{"formula": "splitting of chemisorbed HF into fluorine and hydrogen adatoms on Mo(110) pre-covered by fluorine at 7.1 atoms/nm²", "case": "1.12 nm² of surface per periodic cell", "xc": "r2SCAN+rVV10//rev-vdW-DF2", "remark": "the same calculation in rev-vdW-DF2 missed its lab check on clean surfaces' barriers; the layer rearranges into a higher form than its reference, and a lower one may exist; an adsorbed state may be short-lived", "activation barrier from the adsorbed reactant [eV]": 0.53}